Simulation summary

Fe1 I4 Na1 in I-4 was studied in HSE06, where its cell volume per atom equals 49.4 A^3/atom.